compound, system, theory, remark, wall width 2ξ of a tanh profile [Å]
(100) 180° domain wall in tetragonal PbTiO3, with a and b clamped to SrTiO3, r²SCAN+rVV10, this method missed its lab check, 3.7